Calculated properties

According to rev-vdW-DF2, the elementary step CH3NC(CH3)NCH* + O* → CH3NC(CH3)NC* + OH* on Co(0001) (remark: not checked against measurements) has a reaction energy relative to isolated adsorbed species, without coadsorbate interactions of 0.13 eV.
At the GGA-PBEsol level, non-polar orthorhombic (Pbcn) HfO2 with S on 1.56% of the anion sites (stress-free, Hf32O63S cell) (remark: not checked against measurements) shows a total energy relative to the ferroelectric orthorhombic phase (Pca21) of 46.9 meV per formula unit.
According to r²SCAN, Sn substituting for Al at the Σ3 (111)[1-10] symmetric tilt grain boundary in RuAl with the CsCl structure (lowest-energy site, one solute atom per 0.62 nm²) has a nearest Ru neighbor distance of the Sn solute of 2.70 angstrom, a nearest Al neighbor distance of the Sn solute of 3.15 angstrom, a Sn solute charge from Bader analysis of 0.60 e and a V_Vor(Sn solute) of 16.7 Å^3.
According to r2SCAN-D4/SMD//B3LYP-D4 with no outer waters and a literature proton hydration energy, the loss of H⁺ and H2O from the neutral complex [Ga(C10H13N2O8)(H2O)] to form [Ga(C10H12N2O8)]⁻ in water (ligand, in any protonation state: ethylenediaminetetraacetate) (remark: the same calculation in ωB97M-V/SMD missed its lab check; the method's mean absolute error on like measurements is 4.0 log units) has a −log K_a at 25 °C of -2.9.
According to GGA-PBEsol, the band of the Hf-O stretch of OH bonded to Hf (one mode per cell) at the reacting site after the step O-Hf(C5H5)(NMe2)(OH)* + H2O → O-Hf(C5H5)(OH)2* + HNMe2 (earlier: HfCp(NMe2)3 binds at O-H and loses NMe2 as HNMe2, then H2O replaces the grafted group's NMe2 with OH, releasing HNMe2) on α-cristobalite SiO2(101) surface with 4.9 single silanol groups per nm² (cell area 1.6 nm²) (remark: the product may have lower forms) has a mean bond length ⟨r⟩ of the stretching bonds of 1.985 angstrom.
At the HSE level, missing N atom near the interface of a HfO2 film on GaN(0001) (GaN (000-1) N-face against HfO2, interface 2, 3.5 Å into GaN, site bonded to 4 Ga) (remark: one site in one model) shows a net spin magnetic moment in charge state +2 of 1 Bohr magnetons, a shortest Ga-Ga distance across the vacancy in charge state +2 of 3.37 angstrom and a largest local magnetic moment by Hirshfeld analysis, on Ga, charge state +2 of 0.19 Bohr magnetons.
According to r2SCAN+rVV10//rev-vdW-DF2, the reaction Ni(tmeda)Cl2* + Al(C2H5)2* → Ni(tmeda)Cl* + Al(C2H5)2Cl* on Al-terminated NiAl(100) (tmeda: tetramethylethylenediamine) (remark: the same calculation in rev-vdW-DF2 missed its lab check; further bonds break past the saddle) has an activation energy relative to the separately adsorbed reactants of 0.40 eV.
According to PBEsol on HSE06 geometries, substitutional zinc (ZnC) in cubic diamond (C) (charge -1, spin 1/2, about C3v symmetry, nucleus: C with 4 C at 1.53 to 1.55 Å, 5.28 Å from the atom with the most spin, mean of 3 alike) (remark: a mean over unlike nuclei or directions) has an A_iso(¹³C) of 7.16 MHz, a b(¹³C) (where A∥ = a + 2b) of 1.35 MHz and a N↑ − N↓ in the atom's Voronoi cell of 0.010 electrons.
At the binary-encounter-Bethe (BEB) theory on G0W0 levels//ωB97X-D3(BJ) level, gaseous SiMe3(O2CH) (name: (formato)trimethylsilane) (remark: this method missed its lab check) shows a total electron ionization (EI) cross-section maximum of 17.6 Å².
According to r2SCAN+rVV10, the reaction HBr(g) → HBr(surface, split or whole) on initially bare amorphous Al2O3, after adsorbing 0.9 HBr per nm² (1.11 nm² cell) (remark: not checked against measurements; a rebuilt layer, which a real surface needn't reach; one patch of a glass that a learned potential made) has a mean energy of reaction for building up this coverage from zero of -2.59 eV.
According to PBEsol on r2SCAN+rVV10 geometries, a SrZrO3–BaZrO3 perovskite superlattice with (001) orientation (P21/m phase, stress-free 1/1 cation-layer sequence, a ≤ b along the pseudocubic axes) (remark: not checked against measurements; its symmetry isn't settled) has an avg. Zr Born effective charge (BEC, aa component) of 6.04 e, a ⟨Z*_bb⟩ of Zr of 6.02 e, a mean Born effective charge Z*_cc of Zr of 5.99 e, an avg. O Born effective charge (BEC, aa component) of -2.86 e, a ⟨Z*_bb⟩ of O of -2.91 e and a mean Born effective charge Z*_cc of O of -2.87 e.
According to HSE, N on O's site near the interface of amorphous SiO2 on amorphous InGaZnO4 (3.0 Å into the amorphous InGaZnO4 from interface 1) (remark: one site in one model; the glass itself may hold the carrier; includes a wider rearrangement of the stack; an unsure charge correction; its depth differs with its charge; this method missed its lab check) has an ε(+7/+5) − E_VBM, a-InGaZnO4 of 0.46 eV.
According to HSE06 ΔSCF on r2SCAN geometries, an O atom (neighbours Zn at 1.96 Å (which has 5 O), Zn at 1.99 Å (4 O), Zn at 2.00 Å (4 O), In at 2.21 Å (6 O)) in a-InGaZnO4 obtained at a quenching rate of 3 K ps⁻¹ (no defects, quench #6) (remark: not checked against measurements; a learned potential made the glass) has an O 1s core-level shift (CLS) from the mean O binding energy in the pristine film of -0.38 eV.
At the LDA level, HfO2:(Al,Nb) in the polar Pca2₁ phase, on 6.25% and 6.25% of cation sites respectively ((001) thin film, in-plane biaxial strain -2%, one Hf28Al2Nb2O64 quasirandom supercell, homogeneous ferroelectric switching with the path passing through the tetragonal polymorph) (remark: the same calculation in r2SCAN+rVV10 missed its lab check; the tetragonal structure is distorted; real films switch at far lower fields) shows a forward intrinsic coercive field (maximum-slope estimate from the switching path) of 16.0 MV/cm and an intrinsic E_c from the steepest slope of the path (backward) of 21.8 MV/cm.
According to PW6B95-D3(BJ)//ωB97X-D3(BJ), GaF3 + GeH2 → Ga(GeH2F)F2 (insertion, gas phase) has an enthalpy of reaction at 298 K of -190.2 kJ/mol.
At the LAK on r2SCAN geometries level, a Ga atom (with a share of the trapped electrons; neighbours O at 1.85, 1.88 and 1.90 Å; nearest metal Ga at 2.45 Å; 1.61 Å from the defect) at an O vacancy (charge 0; the missing O was bonded to 2 Ga and 1 Zn; nearest metals Ga at 1.6 Å, Ga at 1.6 Å, Zn at 2.3 Å, Ga at 2.9 Å and Ga at 3.2 Å) in amorphous gallium zinc oxide with an atomic Ga:Zn ratio of 5:1 (remark: such values missed their lab check; a learned potential made the glass) shows a quadrupole interaction constant C_Q of the ⁷¹Ga nucleus of -21.1 MHz and an EFG asymmetry parameter η of 0.56.